DFT results

* Hg2LiCsCl6 [R-3, no. 148]: r2SCAN+rVV10 field gradient Vzz (Hg) 3.34 ×10²¹ V/m², field gradient's asymmetry (Hg) 0.00, quadrupole coupling size (Hg) 31.3 MHz, highest NQR line (Hg) 15.6 MHz
* PtAu2Sn3 [R-3c]: r2SCAN field gradient Vzz (Pt) -6.33 ×10²¹ V/m², field gradient's asymmetry (Pt) 0.00, field gradient Vzz (Au) -17.0 ×10²¹ V/m², field gradient's asymmetry (Au) 0.00, quadrupole coupling size (Au) 225 MHz, highest NQR line (Au) 112 MHz
* GaAuS2 [Pc, no. 7]: r2SCAN field gradient Vzz (Au) -45.2 ×10²¹ V/m², field gradient's asymmetry (Au) 0.20, quadrupole coupling size (Au) 598 MHz, highest NQR line (Au) 301 MHz
* IrRh2CoO8 [P2/m, no. 10]: r2SCAN+U field gradient Vzz (Co) -1.92 ×10²¹ V/m², field gradient's asymmetry (Co) 0.25, quadrupole coupling size (Co) 19.5 MHz, highest NQR line (Co) 4.16 MHz
* HgGeS [Pmmn, no. 59]: r2SCAN+rVV10 field gradient Vzz (Hg) -2.00 ×10²¹ V/m², field gradient's asymmetry (Hg) 0.48, quadrupole coupling size (Hg) 18.7 MHz, highest NQR line (Hg) 9.72 MHz
* AuBi2Se2 [P21/m, no. 11]: r2SCAN+rVV10 field gradient Vzz (Au) 13.8 ×10²¹ V/m², field gradient's asymmetry (Au) 0.26, quadrupole coupling size (Au) 183 MHz, highest NQR line (Au) 92.3 MHz
* alpha-mercury sulfide: r2SCAN+rVV10 field gradient Vzz (Hg) -60.3 ×10²¹ V/m², field gradient's asymmetry (Hg) 0.08, quadrupole coupling size (Hg) 564 MHz, highest NQR line (Hg) 282 MHz
* BiAlAu [P4/nmm, no. 129]: r2SCAN field gradient Vzz (Au) -1.55 ×10²¹ V/m², field gradient's asymmetry (Au) 0.00, quadrupole coupling size (Au) 20.5 MHz, highest NQR line (Au) 10.2 MHz
* Co2PaOsO8 [Cmmm]: r2SCAN+U field gradient Vzz (Os) 6.74 ×10²¹ V/m², field gradient's asymmetry (Os) 0.31
* Ga2AuCuSe4 [I-42m, no. 121]: r2SCAN field gradient Vzz (Au) -4.60 ×10²¹ V/m², field gradient's asymmetry (Au) 0.00
* PtCaBaSi3 [Fmmm, no. 69]: r2SCAN field gradient Vzz (Pt) 36.6 ×10²¹ V/m², field gradient's asymmetry (Pt) 0.11
* Ba2PtSb2 [C2/m]: r2SCAN+rVV10 field gradient Vzz (Pt) 24.8 ×10²¹ V/m², field gradient's asymmetry (Pt) 0.67